{"formula": "sodium thallium iron bromide (Na3Tl3FeBr8)", "sg": "C2/m", "xc": "r2SCAN+U+rVV10", "net spin moment [μ_B/atom]": 0.0}
{"formula": "GdRuAsO", "sg": "P4/nmm", "xc": "r²SCAN", "net spin moment [μ_B/atom]": 0.0}